First-principles data

FeSn (Pmma) / r2SCAN meta-GGA / avg. Bader charge (Fe): -0.05 e / avg. Bader charge (Sn): 0.05 e
C$_4$H$_6$N$_6$O$_5$ (P2$_1$) / r2SCAN+rVV10 / avg. Bader charge (C): 1.13 e / avg. Bader charge (H): 0.19 e / avg. Bader charge (O): -0.64 e / avg. Bader charge (N): -0.40 e
BaYMg$_2$ (P4/mmm) / r2SCAN meta-GGA / avg. Bader charge (Ba): 0.87 e / avg. Bader charge (Y): 0.87 e / avg. Bader charge (Mg): -0.87 e
ScMg$_2$Au$_3$ (P$\bar{3}$m1) / r2SCAN meta-GGA / avg. Bader charge (Sc): 1.66 e / avg. Bader charge (Mg): 1.61 e / avg. Bader charge (Au): -1.63 e